DFT results

Q: What does r²SCAN+U give for Co3ZnCa8Si8O28 (#81)?
A: The net magnetization is 0.057 T.

Task: estimate the r²SCAN+rVV10 shifted to the HSE06 gap result for C10H21NO3 (#4).
Answer: n_∞ 1.59, high-frequency dielectric constant 2.51, optical constant n at 589 nm 1.60, zero-frequency electronic birefringence Δn(0) 0.015, birefringence value (Δn) at λ = 589 nm 0.015 and Abbe number 74

Q: What does r2SCAN give for SnZn16Sc2 (#160)?
A: The Sc 3d orbital occupancy per atom is 2.4, the occupied Sc 3d band center relative to the Fermi level is -1.83 eV, the Zn 3d orbital occupancy per atom is 10, the occupied Zn 3d band center relative to the Fermi level is -8.06 eV, the Sn 5s orbital occupancy per atom is 1.7 and the occupied Sn 5s band center relative to the Fermi level is -8.05 eV.

Task: estimate the r2SCAN result for Nb3K3Si2O13 (#190).
Answer: K 3p orbital occupancy per atom 6.0, occupied K 3p band center relative to the valence band maximum -11.57 eV, Nb 4d orbital occupancy per atom 2.5, occupied Nb 4d band center relative to the valence band maximum -3.69 eV, Si 3p orbital occupancy per atom 0.9 and occupied Si 3p band center relative to the valence band maximum -4.49 eV

Task: estimate the r²SCAN shifted to the HSE06 gap + SOC result for BiGaPt2Hf2 (#122).
Answer: ordinary refractive index at 589 nm 5.20 and index of refraction for c-polarized light (589 nm) 5.29

Q: What does r2SCAN give for RhSr5 (#62)?
A: The atomic volume is 43.5 A^3/atom.

Q: What does r²SCAN+U give for PuMnBa2O6 (#225)?
A: The first-neighbor distance r(Mn–O) is 2.09 Å, the first-neighbor distance r(Pu–O) is 2.10 Å and the first-neighbor distance r(Ba–O) is 2.96 Å.

Task: estimate the r2SCAN result for Nb3ScMg2N6 (#12).
Answer: principal component of the electric field gradient at the magnesium site -0.06 ×10²¹ V/m², EFG asymmetry (Mg) 0.62, magnitude of C_Q(Mg) 0.300 MHz, frequency of the uppermost Mg NQR line 0.084 MHz, principal component of the electric field gradient at the scandium site 0.55 ×10²¹ V/m² and EFG asymmetry (Sc) 0.90